Simulation summary

1. gallium arsenide, interstitial W atom, charge +2, spin 1, about C3v symmetry, nucleus: As with 4 Ga at 2.38 to 2.47 Å, 5.07 Å from the atom with the most spin, mean of 3 alike: PBEsol on HSE06 geometries CQ(⁷⁵As) 58.1 MHz, site spin magnetisation (Voronoi-cell integration) 0.023 electrons